First-principles data

At the r²SCAN+U, with Pr³⁺ and U = 5 eV level, PrEr3S6 in P21/m (U: 5, valence: 3, element: Pr) (remark: with that U on Pr alone) shows a position of the highest filled 4f level by r2SCAN+U of -3.8 eV and a position of the lowest empty 4f level by r2SCAN+U of 2.3 eV.